DFT results

| Formula | Space group | System | Theory | Calculated band gap [eV] |
|---|---|---|---|---|
| InGaPSb | P3m1 | - | LDA (VWN) | 0.00 |
| Cr6GaAl | Pm-3 | - | DFT-PBEsol | 0.00 |
| SiGeC14 | Imm2 | +3% biaxial strain in the (001) plane | HSE06@PBE | 2.55 |
| AgInBi | Imm2 | - | SCAN | 0.00 |